Pb6Sn2Te5S3 (Cm) | BEEF-vdW (remark: doubtful: it includes the strain energy of another functional's geometry) | mixing enthalpy with respect to R-3m Pb3SnS4 and R-3m Pb3SnTe4: 34.88 meV per atom